Simulation summary

compound, space group, functional, result
MgNi2SbO6, R3, HSE06, sizes of the largest moments within atomic spheres (Ni) 1.66 μB
orthorhombic Ag3FeF7, Cmmm, HSE06, sizes of the largest moments within atomic spheres (Fe) 4.24 μB; sizes of the largest moments within atomic spheres (Ag) 0.33 μB; sizes of the largest moments within atomic spheres (F) 0.14 μB
TiF2, Pc, HSE06, sizes of the largest moments within atomic spheres (Ti) 0.93 μB
cubic CaAg3Rh4O12, Im-3, HSE06, sizes of the largest moments within atomic spheres (Rh) 0.53 μB
CsPdF6, R-3m, HSE06, sizes of the largest moments within atomic spheres (Pd) 0.50 μB
triclinic KMnH2Cl8, P-1, HSE06, sizes of the largest moments within atomic spheres (Mn) 3.12 μB; sizes of the largest moments within atomic spheres (Cl) 0.41 μB
rhombohedral Ra3Re2O9, R-3m, HSE06, sizes of the largest moments within atomic spheres (Re) 0.48 μB; sizes of the largest moments within atomic spheres (O) 0.11 μB
monoclinic Na3Ca2ZrO6, C2/m, HSE06, sizes of the largest moments within atomic spheres (O) 0.41 μB